Fe_{C} in 3C-SiC (F-43m) (q = +1, S = 1/2, Fe displaced into an interstitial-vacancy-like configuration, defect density 1e20 cm⁻³, without electron-phonon scattering) was studied in r²SCAN + T-matrix and Boltzmann transport (remark: this method missed its lab check on dopants that give free carriers; the defect's scattering is probably a little low; leaves out scattering by the defect's spin or reorientation; may not be converged in the phonon mesh), where its reduction in lattice thermal conductivity at 300 K equals 65 % and its excess thermal resistivity at 300 K equals 3.7 m K/kW.